* P63mc PbI2(0001) [4H polytype] on P212121 BeO2H2(101): r2SCAN+rVV10 with HSE06 band edges valence band lineup (PbI₂ measured from BeO₂H₂) 2.86 eV, conduction band lineup (PbI₂ measured from BeO₂H₂) -2.55 eV